Within GGA-PBEsol, YAlO3 (yttrium monoaluminate) (R-3c) (-1.2% biaxial strain in the (0001) plane) is found to have a calculated band gap of 5.11 eV.
Within DFT-LDA, Mg2Hg2Se3Te (P3m1) (+2% biaxial strain in the (0001) plane, other dimensions held) is found to have a calculated band gap of 0.00 eV.
Within r²SCAN, ilmenite-type LN (-2% biaxial strain in the (11-20) plane) is found to have a calculated band gap of 4.28 eV. Experiment gives unstrained LiNbO3 (R3c) an optical gap of 3.68 eV (direct, stoichiometric composition).
Within r²SCAN, the Ta-Pd compound Ta2Pd (P4/nmm) (+0.75% shear strain between [001] and [100]) is found to have a calculated band gap of 0.00 eV.